Computed values

formula; symmetry; system; method; result
LaHg2Bi; P4/mmm; -; PBEsol; formation enthalpy -0.59 eV atom⁻¹
Y3VO6; R-3; -; HSE06, on the structure from r²SCAN+U; high-frequency dielectric constant ε∞ 3.81
Zr6AlO; R-3; -; r2SCAN; "calculated density 6.18 g/cm^3; decomposition energy (negative if stable) 89 meV/atom; cohesive energy Ec 5.90 eV atom⁻¹; total density of states (TDOS) at EF 0.87 per eV per atom"
SrZnSe2; Pmn21; (121) surface; r²SCAN+rVV10; surface energy γ 0.62 J/m^2